r2SCAN meta-GGA predicts that CaPt2Si2 in I4/mmm has a principal component of the electric field gradient at the platinum site of -3.70 ×10²¹ V/m² and an electric field gradient asymmetry η at the platinum nucleus of 0.00.
r2SCAN meta-GGA predicts that tetragonal Au1 Ca4 Sn3 in P4/mmm has a principal component of the electric field gradient at the gold site of 13.3 ×10²¹ V/m², an electric field gradient asymmetry η at the gold nucleus of 0.00, an unsigned quadrupole coupling constant (QCC) of Au of 176 MHz and a frequency of the uppermost Au NQR line of 88.0 MHz.
r2SCAN meta-GGA gives tetragonal Ag3 Au1 Y4 in P4/mmm a principal component of the electric field gradient at the gold site of -4.38 ×10²¹ V/m², an electric field gradient asymmetry η at the gold nucleus of 0.00, an unsigned quadrupole coupling constant (QCC) of Au of 57.9 MHz and a frequency of the uppermost Au NQR line of 29.0 MHz.
r2SCAN meta-GGA predicts that monoclinic Fe1 Pt1 Sc4 in C2/c has a principal component of the electric field gradient at the platinum site of 9.03 ×10²¹ V/m² and an electric field gradient asymmetry η at the platinum nucleus of 0.47.
r2SCAN meta-GGA predicts that monoclinic Au2 Bi2 Pt1 Sn2 in C2/m has a principal component of the electric field gradient at the platinum site of -13.0 ×10²¹ V/m², an electric field gradient asymmetry η at the platinum nucleus of 0.82, a principal component of the electric field gradient at the gold site of 9.17 ×10²¹ V/m², an electric field gradient asymmetry η at the gold nucleus of 0.15, an unsigned quadrupole coupling constant (QCC) of Au of 121 MHz and a frequency of the uppermost Au NQR line of 60.9 MHz.
r2SCAN meta-GGA predicts that Zr4PtCu in P4/mmm has a principal component of the electric field gradient at the platinum site of -20.1 ×10²¹ V/m² and an electric field gradient asymmetry η at the platinum nucleus of 0.00.
r2SCAN meta-GGA gives VRu2Ir in Ama2 a principal component of the electric field gradient at the iridium site of -2.27 ×10²¹ V/m² and an electric field gradient asymmetry η at the iridium nucleus of 0.80.
r2SCAN meta-GGA predicts that monoclinic La5 Pd5 Pt2 in C2/m has a principal component of the electric field gradient at the platinum site of 28.3 ×10²¹ V/m² and an electric field gradient asymmetry η at the platinum nucleus of 0.56.